At the r2SCAN meta-GGA level, C1-structure CoSi2(111) with Si termination and one Co adatom per simulation cell ((Co) subsurface layer 0.77 Å below the top layer as cut, in-plane cell area 147 Å²) shows a mean adsorbate–surface bond length d(Co–Co) of 2.47 angstrom and a mean Si-Co bond length between added atoms and substrate of 2.24 angstrom.
According to r2SCAN meta-GGA, the Σ3 (771)/(113)[1-10] asymmetric tilt grain boundary in rock-salt MgO (remark: not checked against measurements) has a work of separation relative to the crystal's relaxed free surfaces of 4.43 J m-2 and an ideal brittle fracture energy of the perfect lattice on the GB planes of 6.34 J m-2.
At the DFT (PBEsol) level, a free-standing 0.86 nm diameter [100] nanowire of Pt (space group Fm-3m) (temperature 300 K, axial current flow, 15 atoms in the 1D unit cell) (remark: not checked against measurements; another spin state competes; very sensitive to the Fermi level) shows a G_ball (ΔE_F = -0.2 eV) of 6.15 G₀, a G_ball (ΔE_F = -0.1 eV) of 5.70 G₀, a G_ball (ΔE_F = +0.1 eV) of 5.54 G₀ and a G_ball (ΔE_F = +0.2 eV) of 5.37 G₀.
At the DFT-LDA level, polar orthorhombic (Pca21) HfO2 ((001) film at -3% biaxial strain, uniform polarization reversal with oxygen crossing the cation planes, through Pbcm) (remark: not checked against measurements) shows a spontaneous polarisation along c, taken as half the switched charge of 67.0 μC cm⁻².
At the optB88-vdW//rev-vdW-DF2 level, the loss of one H atom from adsorbed CH3C(CH)CH2 to the Ru(10-15) surface, leaving CH2C(CH)CH2* and H* (remark: not checked against measurements) shows a ΔE of reaction with adsorbates at infinite separation of -0.59 eV.
At the r²SCAN+rVV10 level, a Si dangling bond with two C back-bonds and one N back-bond near the nitridated SiO2/4H-SiC(11-20) interface (0.6 Å into the 4H-SiC from interface 2, total charge 0, reaction: Si• + H2 → Si-H + H) (remark: one path at one site in one model; the end was held apart, and is no minimum; the same calculation in HSE06 missed its lab check) shows an energy of reaction (final minus initial state) of 0.46 eV.
According to r2SCAN meta-GGA, a Zn atom (bonded to 4 O; 3.93 Å from the defect) at an O vacancy holding two H (charge +2; as one H on metal and a hydroxyl; the missing O was bonded to 3 In and 1 Zn; nearest metals In at 2.1 Å, In at 2.1 Å, In at 2.6 Å, Zn at 2.7 Å and Ga at 3.2 Å) in a-InGaZnO4 cooled at a rate of 3 × 10¹² K/s (remark: such values missed their lab check; a learned potential made the glass; the sign means little, as η is near 1) has a ⁶⁷Zn NQCC (C_Q) of -21.2 MHz and an asymmetry η_Q of the quadrupole coupling tensor of 0.90.
At the r²SCAN-D4/SMD//B3LYP-D4 level, the Si–N bond-breaking reaction between HF2⁻ and a cluster mimicking silicon nitride (Si(NHSiH3)2(NH2)-NH2) under aqueous conditions (with 3 extra explicit water molecules and 1 M etchant, via an associative route) (remark: this method missed its lab check) shows a free energy of the pre-reaction complex with respect to the isolated reactants at 25 °C of 12.0 kJ/mol, a G(TS1) − G(separated reactants) for Si–F formation at 25 °C of 26.8 kJ/mol, a free-energy difference at 25 °C (first intermediate, an adduct, minus separated reactants) of -30.6 kJ/mol, a ΔG(separated reactants → adduct Int2) at 25 °C of -30.8 kJ/mol, a Gibbs free energy of TS2 (Si–N bond cleavage) relative to the separated reactants at 25 °C of -13.2 kJ/mol and a relative Gibbs energy of the post-reaction complex (25 °C, separated reactants as zero) of -59.9 kJ/mol.
At the DLPNO-CCSD(T)/CBS//B3LYP-D4 plus ωB97M-V/SMD solvation with no outer waters level, the aqueous equilibrium [In(C2H3O2)(H2O)5]²⁺ + C2H3O2⁻ ⇌ [In(C2H3O2)2(H2O)4]⁺ + H2O (ligand, in any protonation state: acetate) (remark: the same calculation in ωB97M-V/SMD missed its lab check; the method's mean absolute error on like measurements is 9.5 log units) shows a log stability constant (log₁₀ K) at 25 °C of 10.6.
At the PBEsol ΔSCF on r²SCAN+rVV10 geometries level, a C atom (bonded to H and 2 C, and to 2 Ru of the surface) of intact adsorbed Ru(EtCp)2 on clean (110) surface of RuAl (θ = 1.00 nm⁻²) (remark: not checked against measurements; partly dissociated, with a bond stretched by over 18%; at best metastable, as a reacted form is lower) shows a C 1s core-level shift (CLS), vacuum-aligned by adding the adsorbate-free surface's work function, referenced to C bonded to H, 2 C and Ru in an isolated Ru(EtCp)2 molecule (heavy-neighbour distances 1.43, 1.43 and 2.18 Å) of -0.45 eV.
At the harmonic transition-state theory on optB88-vdW//rev-vdW-DF2 level, the reaction RuO(OH)* → RuO2* + H* on Ru/Si-terminated CsCl-type RuSi(110) (remark: the same calculation in rev-vdW-DF2 missed its lab check on barriers; the surface itself rearranges) shows a log10 of the reverse rate constant in s⁻¹ at 300 °C, per site at unit coverages of -3.1.
According to a collision-limit estimate on CCSD(T)//PBE0-D3(BJ), the gas-phase reaction RhBr → Rh + Br (remark: not checked against measurements; spin-orbit coupling is treated only roughly; a ground state's spin is unsure; the program warned about an electronic state) has an upper limit of log10 k∞ (k∞ in s⁻¹) at 200 °C of -23.1, an upper limit of log10 k∞ (k∞ in s⁻¹) at 300 °C of -16.5 and an upper limit of log10 k∞ (k∞ in s⁻¹) at 400 °C of -11.9.
According to CCSD(T)//ωB97X-D3(BJ), the reaction AlCl2(OSiH3)(g) + e⁻ → AlCl2(g) + SiH3O⁻(g) (remark: not checked against measurements) has a reaction threshold energy from thermochemistry at 0 K of 2.55 eV.
According to HSE06 on r²SCAN geometries, an O atom (bonded to 1 In and 2 Zn; 3.38 Å from the defect) at interstitial H (charge -1; as a hydroxyl; nearest metals Zn at 2.5 Å, Zn at 2.5 Å, Zn at 2.5 Å, Ga at 3.2 Å and Ga at 3.2 Å) in a-In–Ga–Zn–O with cation ratio In:Ga:Zn = 1:2:1 (remark: such values missed their lab check; a learned potential made the glass; metals trap two of the electrons, and in HSE06 such forms are almost never as stable as charge +1; includes a lasting rearrangement of the glass) has a ¹⁷O quadrupole coupling constant (C_Q) of 5.11 MHz.
At the r2SCAN meta-GGA level, B_i in α-quartz SiO2 (space group P3221) (ground-state structure at each charge state q) (remark: a doubtful state; not checked against measurements) shows a lowest of the three principal elastic dipole components, charge +3, Fermi level pinned to the VBM (positive = lattice dilation) of -2.8 eV, an intermediate principal double-force moment of the defect (elastic dipole, positive = expansive), charge +3, Fermi level at the top of the valence band of -1.2 eV and a largest eigenvalue of the defect force-dipole tensor at charge +3, with the Fermi level at the valence band edge (positive when the defect expands the lattice) of -0.7 eV.
According to r²SCAN on r²SCAN+rVV10 geometries, an N atom (bonded to 2 C and Ta; one of 3 alike) of gaseous (tert-butylimido)tris(diethylamido)tantalum (Ta(NtBu)(NEt2)3) (in the isolated-molecule limit) has a N Bader charge (ground state) of -1.27 e, a final-state Bader charge of N, including the core-hole charge of -1.19 e and an initial-state ΔBE(N 1s) range across like atoms (max − min) of 0.12 eV.